Na2Ga2S3Se (space group R3m), in the In2Ga2S3Se lattice / r²SCAN+D3(BJ) / average nearest-neighbour interatomic distance: 2.479 Å / mean distance d_avg of the 4 nearest atoms from the Na site: 2.759 Å
Hf2CuNi (space group Amm2), in the Hf2PtNi lattice / r²SCAN / average nearest-neighbour interatomic distance: 2.675 Å / mean distance d_avg of the 9 nearest atoms from the Cu site: 2.727 Å
L12 TaRh3 (space group Pm-3m), -3.6% uniaxial deformation along [110], cell otherwise fixed / r²SCAN / average nearest-neighbour interatomic distance: 2.634 Å / shortest bond length from Rh to its first coordination sphere: 2.634 Å / distance from Rh to its farthest first-shell neighbor: 2.732 Å
Pb3Sn2Se4Te (space group R3m), sheared by +4.5% between the [0001] and [1-100] axes / r²SCAN / average nearest-neighbour interatomic distance: 2.954 Å / shortest bond length from Sn to its first coordination sphere: 2.882 Å / distance from Sn to its farthest first-shell neighbor: 3.279 Å
ZnSnP2 (space group P-4m2), +2% biaxial strain in the (001) plane, other dimensions held / r²SCAN / average nearest-neighbour interatomic distance: 2.446 Å / shortest bond length from P to its first coordination sphere: 2.410 Å / distance from P to its farthest first-shell neighbor: 2.554 Å
Sc4SnO8 (space group C2/m), in the Sc4GeO8 lattice / r²SCAN / average nearest-neighbour interatomic distance: 2.003 Å / mean distance d_avg of the 6 nearest atoms from the Sn site: 2.044 Å
Mg2Hg2ZnS5 (space group R3m), -2.25% biaxial strain in the (11-20) plane, other dimensions held / HSE / average nearest-neighbour interatomic distance: 2.415 Å / shortest bond length from Mg to its first coordination sphere: 2.405 Å / distance from Mg to its farthest first-shell neighbor: 2.422 Å
LaCuTe (space group P4/nmm), in the LaAuTe lattice / r²SCAN / average nearest-neighbour interatomic distance: 3.197 Å / mean distance d_avg of the 8 nearest atoms from the Cu site: 3.168 Å
Lu2Si2O7 (space group Fd-3m) / r²SCAN / average nearest-neighbour interatomic distance: 1.879 Å / cell parameter a: 9.511 Å / mean distance d_avg of the 6 nearest atoms from the Si site: 1.812 Å
La4Cu3Ge (space group Pmm2), +2.4% biaxial (001) strain at constant perpendicular cell length / GGA-PBEsol / average nearest-neighbour interatomic distance: 2.839 Å / shortest bond length from La to its first coordination sphere: 3.037 Å / distance from La to its farthest first-shell neighbor: 3.204 Å
LiMgBO3 (space group P-1), in the LiCdBO3 lattice / r²SCAN / average nearest-neighbour interatomic distance: 1.588 Å / mean distance d_avg of the 5 nearest atoms from the Mg site: 2.190 Å
rocksalt TaC, sheared by +1.5% between the [001] and [110] axes / r²SCAN / average nearest-neighbour interatomic distance: 2.231 Å / shortest bond length from C to its first coordination sphere: 2.231 Å / distance from C to its farthest first-shell neighbor: 2.231 Å